Simulation summary

Within r2SCAN+rVV10 on r2SCAN geometries, cleavage fracture on (0001) planes in silicon carbide (space group P6₃mc) (wurtzite phase, 1.90 Å gap between atomic planes at the cut, one surface ending in Si, the other in C) (remark: not checked against measurements) is found to have a rigid-block cohesive strength estimated at the separation of maximum traction in r2SCAN of 58.4 GPa.